Computed values

Ca3AuZn8 (R3m); r2SCAN; 5d orbital population per Au atom (occupied states): 9.8; DOS-weighted average of E − EF over occupied Au 5d states: -4.51 eV; 3d orbital population per Zn atom (occupied states): 10; DOS-weighted average of E − EF over occupied Zn 3d states: -7.56 eV
Ti2Nb2VB6 (Cmmm); r2SCAN; ρλ along the worst axis: 35.9 ×10⁻¹⁶ Ω m²